| formula | symmetry | system | functional | remark | result |
|---|---|---|---|---|---|
| CoMnP₂ | - | (010) slab, slab thickness of about 10 Å, surface indexed in the ordered cell | PBEsol | doubtful: a missing or small moment may come from starting with too little spin, or none | density of states within about 0.2 eV of the Fermi level 0.853 states/eV per atom |
| Nb2W5 | C2/m | (001) surface, 15.7 Å film | PBEsol | - | density of states within about 0.2 eV of the Fermi level 0.671 states/eV per atom |
| AlAsTi(010) surface | Fdd2 | 11.1 Å thick film | revPBE | - | density of states within about 0.2 eV of the Fermi level 0.689 states/eV per atom |
| GeIr | Pnma | - | PBEsol | - | density of states within about 0.2 eV of the Fermi level 0.578 states/eV per atom |
| NiPS₃ | C2/m | two-dimensional structure, N = 2 layers | PBE+D3(BJ) | not the ground state | density of states within about 0.2 eV of the Fermi level 0.265 states/eV per atom; spin polarisation near the Fermi level -2.72 %; largest spin moment on one atom 1.202 μB |
| anti-ThCr2Si2-type BiLa₂O₂(100) surface | - | 4.1 Å thick film | RPBE+D3 | - | density of states within about 0.2 eV of the Fermi level 0.435 states/eV per atom |
| Ge₂TiZr(112̄0) surface | P6̄m2 | 4.0 Å thick film | PBE | - | density of states within about 0.2 eV of the Fermi level 1.050 states/eV per atom |
| BaGeMn(100) surface | P4/nmm | 9.9 Å thick film | LDA | doubtful: this method may have relaxed the cell to another structure than the given one | density of states within about 0.2 eV of the Fermi level 0.954 states/eV per atom; spin polarisation near the Fermi level 19.39 %; largest spin moment on one atom 1.389 μB |
| C₂SiTa | R3m | - | PBEsol | - | density of states within about 0.2 eV of the Fermi level 0.383 states/eV per atom; mean Fermi velocity 3.738 10⁵ m/s; shear modulus (Hill average) 92.83 GPa; Young's modulus (Hill average) 242.6 GPa; elastic constant C11 400.7 GPa; elastic constant C12 122.9 GPa |
| CsCl-type RuSi(110) surface | - | 10.3 Å thick film | r2SCAN | - | density of states within about 0.2 eV of the Fermi level 0.299 states/eV per atom |
| GeSiW | I4mm | - | SCAN | - | density of states within about 0.2 eV of the Fermi level 0.098 states/eV per atom |
| As₂Br₂TiZr | P2/m | two-dimensional structure, N = 2 layers | PBE+D3(BJ) | doubtful: the k-mesh, or the interpolation on it, may be too coarse | density of states within about 0.2 eV of the Fermi level 0.357 states/eV per atom |
| AlNTi₂(112̄0) surface | P6₃/mmc | 4.4 Å thick film | PBEsol | - | density of states within about 0.2 eV of the Fermi level 0.605 states/eV per atom |
| S₂Se₃Sn₃Te | Cm | - | optB88-vdW | doubtful | density of states within about 0.2 eV of the Fermi level 0.106 states/eV per atom |
| HfN(101̄0) surface | P6₃/mmc | 5.5 Å thick film | PBE | doubtful | density of states within about 0.2 eV of the Fermi level 0.323 states/eV per atom |
| Al₂InSbSr(112̄0) surface | P3m1 | 6.8 Å thick film | LDA | doubtful | density of states within about 0.2 eV of the Fermi level 0.489 states/eV per atom |
| orthorhombic GeNi(100) surface | Pnma | 10.6 Å thick film | PBE | - | density of states within about 0.2 eV of the Fermi level 0.442 states/eV per atom |
| Fe2SeTe | Pmmn | (100) surface, 7.8 Å film | LDA | - | density of states within about 0.2 eV of the Fermi level 1.063 states/eV per atom; spin polarisation near the Fermi level -30.97 %; largest spin moment on one atom 1.091 μB |
| AuCuSn₈ | C222 | - | PBEsol | - | density of states within about 0.2 eV of the Fermi level 0.439 states/eV per atom |
| CoCuNi(100) surface | Imm2 | 6.1 Å thick film | PBEsol | - | density of states within about 0.2 eV of the Fermi level 1.267 states/eV per atom; spin polarisation near the Fermi level -75.90 %; largest spin moment on one atom 1.867 μB |
| AuCoSi₂ | Pmn2₁ | - | vdW-DF-cx | - | density of states within about 0.2 eV of the Fermi level 0.353 states/eV per atom |
| HfZnZr | - | (110) slab, t ≈ 9 Å, outermost Zn atoms replaced with Ag | RPBE | - | density of states within about 0.2 eV of the Fermi level 1.078 states/eV per atom |
| CoPd(101̄0) surface | R3̄m | 5.3 Å thick film | PBE | - | density of states within about 0.2 eV of the Fermi level 1.130 states/eV per atom; spin polarisation near the Fermi level -72.81 %; largest spin moment on one atom 2.031 μB |
| bcc Fe(111) surface | - | 10.5 Å thick film | PBE | - | density of states within about 0.2 eV of the Fermi level 1.159 states/eV per atom; spin polarisation near the Fermi level 24.22 %; largest spin moment on one atom 2.677 μB |